Calculated properties

Crystal & Symmetry & Case & Theory & True shear stress (at 1.4% shear strain) [GPa] & True shear stress (at 3.5% shear strain) [GPa] & True shear stress (at 7% shear strain) [GPa] & True shear stress (at 10.5% shear strain) [GPa] & True shear stress (at 14% shear strain) [GPa] & True shear stress (at 15.8% shear strain) [GPa] \\
\hline
AlN & P63mc & ordered alloy with Y on 1 of 2 Al sites, wurtzite structure, neutral AlYN2 cell of symmetry P3m1, Y fills whole (0001) planes, in shear on (10-10) along [-12-10], other stresses relaxed & PBEsol & 0.73 & 1.78 & 3.32 & 4.45 & 5.09 & 5.18 \\